fluorinated bixbyite In2O3(111), with 10.1 F per nm² by r2SCAN+rVV10 (remark: one of several forms of this termination; this level lies at the slab's back; a thin slab's edges, which may be those of its other face) => absolute VBM position (vacuum level = 0) -7.66 eV
fluorinated β-Ga2O3(010), with 2.9 terminal F and 8.7 bridging F per nm² by HSE06//r2SCAN+rVV10 (remark: the surface is metastable, as it has a lower form; a thin slab's edges, which may be those of its other face) => absolute VBM position (vacuum level = 0) -9.82 eV, absolute CBM position (vacuum level at 0) -5.24 eV